DFT results

Within a constant relaxation time in r²SCAN with spin-orbit coupling, ScSeCl [Pmmn] (temperature: 600, doping: 21) is found to have an n-type Seebeck coefficient S (CRTA, n = 10²¹ cm⁻³, T = 600 K) of -155 uV/K and a thermopower at 600 K for hole doping of 10²¹ cm⁻³ within the constant scattering time approximation of 30 uV/K.
Within r²SCAN+rVV10, quicksilver [P6/mmm] (spin-paired calculation) is found to have a ρ_calc of 13.28 g/cm^3, a cohesive energy E_c of 0.75 eV per atom and a N(E_F) of 0.275 per eV per atom. When Hg (solid, R-3m) is measured, the density is 14.193 g/cm³ (solid at melting point) and the cohesive energy is 15 kcal/mol.
Within r2SCAN, ScCo3B2 [P6/mmm] is found to have a ρ_calc of 6.68 g/cm^3, an energy relative to competing phases of 6 meV/atom, a cohesive energy E_c of 5.54 eV per atom and a N(E_F) of 0.34 per eV per atom.
Within r²SCAN+D4, copper monoiodide-V is found to have an energy per unit area required to peel a layer from the bulk of 14.1 meV Å⁻².
Within r2SCAN, LiMg7P2Sr2 [P4/nmm] is found to have a planar-surface α_s of 28 %, a plasmonic figure of merit −ε′/ε″ at 532 nm of 1.34, an optical reflectance for 532 nm light of 68 %, a visible light transmittance of a film 10 nm thick of 44 %, a ΔR between polarizations at 532 nm of 9 points and a principal plasma energy ratio ħω_p,mid/ħω_p,max of 1.
BaNNbO2 [P4mm] was studied in r2SCAN, where its net magnetization equals 0.00 μB per atom.
Within r²SCAN+rVV10, PbS [Cmcm] is found to have a CBM effective mass of 0.25 m₀. Experimentally, PbS (Fm-3m) has an electron mass of 0.16 m_e (300 K, n-type, 1-17e17 cm-3, apparent Faraday mass assuming spherical energy surfaces, Faraday rotation).
Within HSE06+D3, of the electrons alone, at long wavelengths, CaP2Zn2 [P-3m1] is found to have an optical birefringence of 0.028 and a refractive index of 3.005.
Within r²SCAN+rVV10, averaged at 300 K, ISY [Pmmn] is found to have a direction-averaged hole mass of 1.02 m₀.
Hf3HgN [Cmcm] was studied in r²SCAN+rVV10, where its net magnetization equals 0.00 μB per atom.
NbRbS3 [Cmc21] was studied in r²SCAN+rVV10, where its largest principal effective mass of holes equals 3.97 m₀, its energy separation between the highest and second-highest valence bands at the VBM k-point equals 0.50 eV, its minimum CB to CB+1 separation ΔE_min around the CBM equals 0.78 eV, its smallest separation ΔE_min to the next band for near-edge hole states equals 0.17 eV, its splitting between the spin-up and spin-down conduction band minima equals 0.00 eV and its absolute VBM offset between spin channels equals 0.00 eV.
Within r2SCAN, Ba2Ge2O9Te [I222] is found to have a ρ_calc of 5.75 g/cm^3, an energy relative to competing phases of 103 meV/atom and a cohesive energy E_c of 4.89 eV per atom.
CaHISe [P3m1] was studied in r²SCAN+rVV10, where its ρ_calc equals 3.52 g/cm^3, its energy relative to competing phases equals 42 meV/atom and its cohesive energy E_c equals 3.42 eV per atom.
BNaO6Si2 [P1] was studied in r2SCAN, where its calculated minimum vertical gap between the valence and conduction bands equals 5.02 eV.
Within r²SCAN+D4, Al2ZrTe4Cl2 [P-3m1] is found to have an atomic volume of 31.8 Å3/atom.
Within a learned potential, quasi-harmonic to first order, on a structure that the potential relaxed and DFT didn't, Tb2Pd2In [P4/mbm] is found to have an α_L (directional avg., 300 K, ML potential) of 12.0 ×10⁻⁶ K⁻¹, a mean linear thermal expansion coefficient from 300 to 1000 K predicted by a machine-learning potential of 12.2 ×10⁻⁶ K⁻¹, a thermodynamic Grüneisen parameter at 300 K computed with a machine-learned interatomic potential of 1.85, a constant-volume temperature derivative of pressure at 300 K from a machine-learned force field of 3.46 MPa/K, an axial thermal expansivity along a at T = 300 K using a machine-learned force field of 14.0 ×10⁻⁶ K⁻¹ and an α_b (300 K, MLIP) of 14.0 ×10⁻⁶ K⁻¹.
MgMn3S4 [Pm-3m] was studied in r2SCAN, where its ΔH_f equals -1.23 eV per atom.
Within r2SCAN, PPtRb [P213] is found to have an atomic volume of 23.6 Å3/atom.
B2Ga5InO12 [Pmn21] was studied in r2SCAN, where its net magnetization equals 0.00 μB per atom.
Within r²SCAN+rVV10, AsBaBiCu [I4/mmm] is found to have a net magnetization of 0.00 μB per atom.
Within r²SCAN+rVV10, FeNiP4 [P21] is found to have a calculated VBM–CBM gap of 0.58 eV.
Within strained cells' stresses (r²SCAN+rVV10), HNbS2 [P63/mmc] (temperature: 300, bands: hse06, carriers: holes, doping: 19) is found to have a longitudinal modulus M passed to AMSET of 106 GPa.
Mg2Pb [Pnma] was studied in r2SCAN, where its planar-surface α_s equals 40 %, its plasmonic figure of merit −ε′/ε″ at 250 nm equals 1.92, its optical reflectance for 250 nm light equals 73 %, its visible light transmittance of a film 10 nm thick equals 9 % and its ΔR between polarizations at 250 nm equals 0 points.
BiCuTh [P63/mmc] was studied in r²SCAN+rVV10, where its net magnetization equals 0.00 μB per atom.